| Formula | Case | Theory | Remark | Result |
|---|---|---|---|---|
| hydroxylated α-cristobalite SiO2(101) (single silanols, 4.9 OH/nm²) | C atom (in a molecule with no bond to the surface; bonded to 3 C and Hf; one of 2 alike) of intact adsorbed Hf(MeCp)2Me(OMe), adsorption density 0.61 nm⁻² | r2SCAN on r2SCAN+rVV10 geometries | - | C Bader charge (ground state) -0.10 e; atoms-in-molecules (AIM) charge on C with the core vacancy present and its charge counted -1.24 e; increase in the adsorbate's Bader electron population with the core hole (an overestimate of the charge transfer) 0.04; range (max − min) of C 1s shifts over like atoms in the initial-state approximation 0.06 eV |
| low-density amorphous InGaZnO4 (5.24 g/cm³) | O atom (bonded to 1 In, 1 Ga and 1 Zn; 3.42 Å from the defect) at an O vacancy holding one H (charge +1; as H on metal; the missing O was bonded to 2 Ga and 1 Zn; nearest metals Ga at 1.8 Å, Ga at 1.9 Å, Zn at 2.6 Å, Zn at 3.0 Å and Zn at 3.2 Å) | r2SCAN meta-GGA | such values missed their lab check; a learned potential made the glass | ¹⁷O quadrupolar coupling constant C_Q 5.31 MHz; electric-field-gradient (EFG) asymmetry η 0.65 |